[HSE06 on r²SCAN geometries] In-Ga-Zn oxide (amorphous, 1:4:1 metal atomic ratio), Ga atom (bonded to 5 O; 3.92 Å from the defect) at interstitial H (charge -1; as a hydroxyl; nearest metals Ga at 2.5 Å, Zn at 2.7 Å, In at 2.7 Å, Ga at 3.0 Å and In at 3.0 Å) (remark: such values missed their lab check; a learned potential made the glass; it may ionize in a larger cell; metals trap two of the electrons, and in HSE06 such forms are almost never as stable as charge +1; includes a lasting rearrangement of the glass): quadrupole coupling C_Q of ⁷¹Ga = -19.4 MHz
[LAK on r²SCAN geometries] niobium-doped β-Ga2O3 (C2/m) at a doping level of 6.3×10²⁰ cm⁻³ (1.67% of the gallium sites), neutral impurity under periodic boundary conditions, site surrounded by 6 O, site-symmetry group m (C_s), cell held at the undoped r2SCAN lattice, without spin-orbit coupling (remark: not checked against measurements; one dopant per cell can't show mixed charge states; dopant states pin the Fermi level, so the carrier count is an estimate): number of free electrons per dopant = 0.74
[RPBE//rev-vdW-DF2] the reaction Si2H6* → 2 SiH3* on Mo(321) precovered with 3.6 N(CH3)2 per nm², 1.11 nm² cell (remark: an adsorbed state may be short-lived; the layer rearranges into a higher form than its reference, and a lower one may exist; getting through the layer probably has a higher barrier; only an estimate, as no saddle converged): reverse activation barrier from the separately adsorbed products = 3.25 eV
[harmonic transition-state theory on optB88-vdW//rev-vdW-DF2] the reaction CH2CCH(CH2)O* → CH2CH(O)CCH* + H* on Ir(100) (remark: the same calculation in rev-vdW-DF2 missed its lab check on barriers): log10 of the forward rate constant in s⁻¹ (200 °C) = 9.7, log10 of the forward rate constant in s⁻¹ (300 °C) = 10.3, log10 of the forward rate constant in s⁻¹ (400 °C) = 10.7, log10 of the backward rate constant in s⁻¹ (300 °C, per site at unit coverages) = 7.1
[r²SCAN] amorphous Ga-Zn oxide (Ga:Zn = 5:1), O atom (bonded to 3 Ga; 3.03 Å from the defect) at interstitial H (charge -1; as a hydroxyl; nearest metals Ga at 2.3 Å, Ga at 2.4 Å, Ga at 2.6 Å, Zn at 2.7 Å and Ga at 3.1 Å) (remark: not checked against measurements; a learned potential made the glass; metals trap two of the electrons; without the cell's charged background, about 0.2 eV higher per unit of positive charge; with the core hole its sign may differ): initial-state O 1s binding-energy shift (relative to its element's mean in the defect-free film) = -0.57 eV, initial-state O 1s binding-energy shift (relative to the same atom without the defect) = -0.13 eV
[r²SCAN ΔSCF on r²SCAN+rVV10 geometries] a-HfO2 (6.7 F/nm²), surface F atom (bonded to Hf; 1.8 Å below the adsorbate-free surface's top heavy atom) beside intact adsorbed H2S, coverage = 0.84/nm2 (remark: its lab check passed, but had no case like this; one small patch, and a learned potential made the glass; the surface is metastable, as it has a lower form): core-level F 1s binding energy (from the vacuum level of the adsorbate-free surface, calibrated to one measured line) = 690.39 eV
[r²SCAN on HSE06 geometries] α-quartz SiO2 (#154), pair made of Si-site Sn and Si-site Hf, charge -1, spin 1/2, about C1 symmetry, nucleus: Hf with 4 O at 1.87 to 1.94 Å, part of the defect, 3.49 Å from the atom with the most spin (remark: a lower, rearranged state exists; the isotropic part lacks core polarization): isotropic ¹⁷⁷Hf hyperfine coupling a = 7.64 MHz, axial ¹⁷⁷Hf hyperfine coupling b (A∥ = a + 2b) = 0.22 MHz
[r²SCAN-D4 on a saddle from the learned potential OrbMol-v2] formation of RuO(SiCl2F)F3 from RuOF4 and SiCl2 via gas-phase insertion (remark: not checked against measurements; DFT didn't confirm this saddle): transition-state electronic energy relative to the separated reactants (singlet path) = -11.7 kJ/mol
[r²SCAN] Si (#227), Ta substituting for Si at the vacancy-type Frank partial dislocation, Burgers vector 1/3⟨111⟩, line along ⟨110⟩, fault plane (111), core structure: 5/7 ring, with every atom fourfold, one defect per 15.4 Å of line (remark: this method missed its lab check): binding energy to the dislocation (positive if they attract, Fermi level 0.15 eV above the valence band) = 2.24 eV, binding energy to the dislocation (positive if they attract, Fermi level 0.54 eV above the valence band) = 2.12 eV
[optB86b-vdW on r²SCAN geometries] HfN (Fm-3m), Sn migration by the vacancy mechanism, on Hf's site, paired with a vacancy of Hf (remark: not checked against measurements): solute-vacancy binding energy (positive if they attract) = 0.17 eV
[r²SCAN+rVV10] non-crystalline Y2Si2O7, one Kr atom, at rest in the deepest energy well of a single cell, centered 2.44 Å from the closest atom of the undisturbed matrix, with a closest contact of 2.82 Å between Kr and O (remark: a learned potential made the glass; bonds of the glass change): harmonic wavenumber of the guest with the glass held still (highest mode) = 150 cm-1, harmonic wavenumber of the guest with the glass held still (2nd highest mode) = 120 cm-1, harmonic wavenumber of the guest with the glass held still (3rd highest mode) = 90 cm-1
[r²SCAN] In-Ga-Zn oxide (amorphous, 10:1:1 metal atomic ratio), In atom (bonded to 4 O; to 5 O without the defect; 3.63 Å from the defect) at an O vacancy (charge +2; the missing O was bonded to 2 In and 1 Zn; nearest metals Zn at 1.7 Å, In at 2.5 Å, In at 2.6 Å, In at 3.4 Å and In at 3.5 Å) (remark: such values missed their lab check, which had only other elements; a learned potential made the glass): quadrupole coupling C_Q of ¹¹⁵In = -287 MHz, field-gradient asymmetry η = 0.08
[PBEsol on r²SCAN geometries] Al3Ti (#139), Ti-site K, Δμ_i ≤ 0 and vacancy E_f ≥ 0 as the only bounds on the rich limits, no limits from other compounds (remark: not checked against measurements): solution energy (Ti-rich, K from bulk K) = 5.02 eV, solution energy (Al-rich, K from bulk K) = 3.40 eV
[r²SCAN] gallium substituting for hafnium near the interface of amorphous HfO2 on amorphous In3GaZn2O8, 2.0 Å from interface 2 in a-HfO2, coordinated by 7 O (remark: one site in one model; involves a charge at which the stack's own anions bond to each other; the same calculation in HSE06 missed its lab check): transition level above valence band of amorphous In3GaZn2O8 (+1/-1) = 0.35 eV
[r²SCAN+rVV10] bare monoclinic ZrO2(-111), reaction InMe3 → InMe2* + Me* (dissociative adsorption), 1.33 nm² cell: calculated gap of the thin slab with its surface states (before the step) = 4.16 eV, calculated gap of the thin slab with its surface states (with the products adsorbed) = 2.83 eV
[DD-PBE0] Cl at an interstitial site in amorphous In-Zn oxide (In:Zn = 2:1 at. ratio), at a site where it sits at charge -1 as a chloride ion, Cl bonded to Zn at 2.32 Å, Zn at 2.35 Å and In at 2.60 Å, E_F at the CBM, referenced to ½Cl2 (remark: a learned potential made the glass; not checked against measurements; one site in one model; includes a lasting rearrangement of the glass): formation energy (charge -1) = -0.54 eV
[TASK on r²SCAN geometries] tin-doped AlSb (F-43m) with a dopant concentration of 2.7×10²⁰ atoms/cm³ (1.56% of the aluminum replaced), ordered doping with neutral centers, lattice parameters constrained to undoped r2SCAN+rVV10 values, excluding spin-orbit coupling (remark: not checked against measurements): energy of the conduction valley at L relative to the band edge (undoped host) = 0.373 eV, change on doping in the energy of the conduction valley at L relative to the band edge = -0.006 eV, energy of the conduction valley at Γ relative to the band edge (undoped host) = 0.956 eV, change on doping in the energy of the conduction valley at Γ relative to the band edge = -0.027 eV
[HSE06 on r²SCAN+rVV10 geometries] layered hexagonal phase of AlN containing boron at 8.33% and yttrium at 8.33% of the cation sites, constrained to stay flat, zero pressure, one Al40B4Y4N48 SQS (remark: this method missed its lab check): calculated band gap (counting any defect levels) = 3.83 eV
[PBEsol on HSE06 geometries] B1 MgO, Mg-site Pd, charge -1, spin 1/2, about D4h symmetry, nucleus: O with 5 Mg at 1.99 to 2.12 Å and 1 Pd at 2.24 Å, 2.24 Å from the atom with the most spin, mean of 4 alike: isotropic ¹⁷O hyperfine coupling a = -44.8 MHz, axial ¹⁷O hyperfine coupling b (A∥ = a + 2b) = -11.8 MHz, quadrupole coupling eQVzz/h of ¹⁷O = -1.64 MHz, net spin on the atom (in its Voronoi cell) = 0.071 electrons
[LDA] layered hexagonal GaN with its layers held flat and P on 2.08% of the anion sites, fully relaxed Ga48PN47 supercell (remark: the same calculation in HSE06 missed its lab check): calculated band gap (counting any defect levels) = 1.56 eV
[PBEsol on HSE06 geometries] diamond (C), pair made of a vacancy and Sn at a substitutional site, charge -1, spin 1/2, about C2h symmetry, nucleus: C with 4 C at 1.52 to 1.55 Å, 2.41 Å from the atom with the most spin, mean of 4 alike (remark: not a gapped ground state in this method): isotropic ¹³C hyperfine coupling a = 5.40 MHz, axial ¹³C hyperfine coupling b (A∥ = a + 2b) = 1.33 MHz, net spin on the atom (in its Voronoi cell) = 0.009 electrons
[HSE06 (partly with r²SCAN force constants) + T-matrix and Boltzmann transport] ZB InP, In-site W, charge-neutral, 1 unpaired spin (remark: the same calculation in r2SCAN missed its lab check; leaves out scattering by the defect's spin or reorientation; from a small supercell, whose images affect the defect strongly): lattice thermal conductivity at 300 K (1e17 defects/cm³) = 71.6 W/(m K), lattice thermal conductivity at 300 K (1e18 defects/cm³) = 70.3 W/(m K), lattice thermal conductivity at 300 K (1e19 defects/cm³) = 60.9 W/(m K), lattice thermal conductivity at 300 K (1e20 defects/cm³) = 34.8 W/(m K), lattice thermal conductivity at 300 K (1e21 defects/cm³) = 15.4 W/(m K)
[RPBE//rev-vdW-DF2] cyclo-C(CH2CH3)CH(O)CHCHCH adsorbed on Rh(100) (remark: the same calculation in rev-vdW-DF2 missed its lab check): formation energy (against CH4(g), H2O(g) and H2(g)) = 8.24 eV
[r²SCAN+rVV10//rev-vdW-DF2] Si2H6 on Si-precovered (8.9 nm⁻²), Si-terminated Mo3Si(110), simulation cell of 1.35 nm² in the surface plane (remark: the same calculation in rev-vdW-DF2 missed its lab check on clean surfaces): adsorption energy (negative if bound) = -0.42 eV
[LC-ωPBE-D3(BJ)/SMD//B3LYP-D4] the aqueous cleavage of the Si-O bond of Si(OH)F2-OSiH3 (a cluster model of SiO2) by HF, 6 further explicit waters, etchant at 1 mol/L, associative path (remark: this method missed its lab check; the change with temperature is unreliable): log10 of the Eyring rate per bond in s⁻¹ (80 °C, 1 mol/L of etchant) = 4.6
[PBEsol on r²SCAN geometries] Ti2AlC (P63/mmc), Zn on C's site (remark: not checked against measurements): solution energy (against bulk Zn and diamond) = 5.55 eV
[harmonic transition-state theory on optB88-vdW//rev-vdW-DF2] elementary step CHCCHCC* → CCCHCC* + H* over Al/Co-terminated CoAl(110) with 14.3 Al adatoms per nm², simulation cell of 0.91 nm² in the surface plane (remark: the same calculation in rev-vdW-DF2 missed its lab check on clean surfaces' barriers; the surface itself rearranges): log10 of the forward rate constant in s⁻¹ (200 °C) = -2.9, log10 of the forward rate constant in s⁻¹ (300 °C) = 0.0, log10 of the forward rate constant in s⁻¹ (400 °C) = 2.1, log10 of the backward rate constant in s⁻¹ (300 °C, per site at unit coverages) = -0.8
[PBE0-D3(BJ)//ωB97X-D3(BJ)] gas-phase dissociative ionization e⁻ + MnCp(CO)(N2) → Mn(CO)(N2)⁺ + Cp + 2 e⁻ (remark: not checked against measurements; a ground state's spin is unsure): thermochemical threshold energy at 0 K = 9.64 eV
[RPBE//rev-vdW-DF2] Zn(C2H5)2Cl/W(110) adsorption system (remark: the same calculation in rev-vdW-DF2 missed its lab check; a bond is so stretched that an adsorbate may be little more than its pieces; some starts fell apart, so it may be short-lived): formation energy (against Zn(s), CH4(g), HCl(g) and H2(g)) = 2.96 eV
[RPBE on rescaled r²SCAN geometries] single O atom inserted into amorphous Ti47N33O20, one structural model, bottleneck (highest saddle) of the easiest percolating pathway, distances to Ti: 2.02, 2.02, 2.28 Å, zero-point energy neglected (remark: not checked against measurements; the glass itself settled at a site, which makes this unsure; a cell of the glass isn't fully settled; the settled glass's own saddles weren't calculated, which makes the barrier unsure; a most stable site has a host atom moved to another place, and a lower one may have been missed; one hop may have a higher saddle; exchange with the host's own atoms wasn't searched, and may be easier; for H in metallic glasses such barriers are mostly above the measured ones; a learned potential made the glass): activation energy of diffusion = 2.19 eV
[LC-ωPBE-D3(BJ)/SMD//B3LYP-D4] HF2⁻ attack, with NH4⁺, on the Si-Si bond of SiH-Si in water, at a corner site of a ten-atom Si cluster capped with H that models a Si(111) surface, 1 M pre-complexed etchant, +3 explicit H2O, associative route (remark: this method missed its lab check; the change with temperature is unreliable; rough, as its top isn't a saddle): log10 of the Eyring rate per bond in s⁻¹ (80 °C, 1 mol/L of preassociated etchant) = -9.4
[a mean-field microkinetic model on rev-vdW-DF2 (worse than guessing on published processes)] MoSi2 growth on Si-terminated h-MoSi2(10-11) by thermal ALD with sequential Mo(PF3)6 and Si3H8 pulses, doses: 10 Pa for 2 s then 100 Pa for 10 s, with 5 s purges (remark: this model missed its lab check; no growth of MoSi2; that may be false, as this functional puts deposition too far uphill): net Mo growth per cycle (400 °C) = 0.00 atoms/nm², net Si growth per cycle (400 °C) = 0.00 atoms/nm²